DFT results

* 4H-SiC (P63mc), Na on C's site, 4H polytype, hexagonal (h) C site, charge +2, 1 unpaired electron, Na relaxed off the site, like an interstitial beside a vacancy: PBEsol (remark: from a small supercell, whose images affect the defect strongly; rough, as a distortion around the defect is nearly unstable; sensitive to a small gap between the defect's levels) minimum principal value of the onsite force-constant tensor Φii of the sodium atom 3.0 eV/Å², on-site force constant of Na along the intermediate principal axis 9.0 eV/Å², largest eigenvalue of the on-site force-constant matrix of Na 14.5 eV/Å²
* bixbyite indium(III) oxide, interstitial Na atom (Na_i), charge +1: PBEsol minimum principal value of the onsite force-constant tensor Φii of the sodium atom 8.0 eV/Å², on-site force constant of Na along the intermediate principal axis 8.5 eV/Å², largest eigenvalue of the on-site force-constant matrix of Na 8.5 eV/Å²